DFT results

We ran harmonic transition-state theory on r2SCAN+rVV10//rev-vdW-DF2 on the reaction HCOOH* → CHOH* + O* on Ru(0001) precovered with 1.9 (MeCp) per nm² (1.59 nm² cell) (remark: the same calculation in rev-vdW-DF2 missed its lab check on clean surfaces' barriers; any barrier to entering the layer is left out) and found that its log10 of the probability of reaction per impinging gas molecule at 300 °C, provided the layer does not block it is -2.2.
When decomposition of SiHCl₃* to SiCl₃* + H* on Co/Si-terminated CoSi(100) preloaded with 1.9 (Cp)/nm² (supercell area of 1.56 nm²) is calculated with harmonic transition-state theory on rev-vdW-DF2 (remark: this method missed its lab check on clean surfaces' barriers; any barrier to entering the layer is left out; may be too fast, as any rise to the separated fragments isn't counted), the log10 of the probability of reaction per impinging gas molecule at 300 °C, provided the layer does not block it is -1.2.
We ran harmonic transition-state theory on rev-vdW-DF2 on Cl elimination from adsorbed SiHCl₃ to adsorbed SiHCl₂ on Si-terminated IrSi(011) (lattice axes b < a < c) carrying 19.1 Ir/nm² (supercell area of 1.57 nm²) (remark: this method missed its lab check on clean surfaces' barriers; the surface itself rearranges; the saddle is mainly another motion than the bond's breaking) and found that its log10 of the reaction probability per gas-surface collision at 300 °C is -0.4.
When RhH(CO)₄(ads) → Rh(CO)₄(ads) + H(ads) on Rh(111) at a NH precoverage of 6.0 nm⁻² (supercell area of 1.01 nm²) is calculated with harmonic transition-state theory on rev-vdW-DF2 (remark: this method missed its lab check on clean surfaces' barriers; the layer rearranges into a higher form than its reference, and a lower one may exist; may be too fast, as any rise to the separated fragments isn't counted), the log10 of the probability of reaction per impinging gas molecule at 300 °C, provided the layer does not block it is 0.0.